DFT results

PBEsol run on FeCo4Zn3 (P4/mmm) (remark: without LO-TO splitting) finished: top optical phonon = 288 cm⁻¹
PBEsol run on BrLaO₂Pb (No. 107) (remark: without LO-TO splitting) finished: top optical phonon = 421 cm⁻¹